Simulation summary

* Cu2Cd2N (P4/mmm, tetragonal), at 1.5 GPa: DFT (PBE) D(E) averaged from about 0.2 eV below to about 0.2 eV above EF 0.358 states/eV per atom
* NbWTe4, atomically thin sheet, +2% uniaxial strain along a shortest lattice vector: DFT-LDA (remark: doubtful: the average over energy may be far from the value at the Fermi level itself, and can even change the other way) D(E) averaged from about 0.2 eV below to about 0.2 eV above EF 0.689 states/eV per atom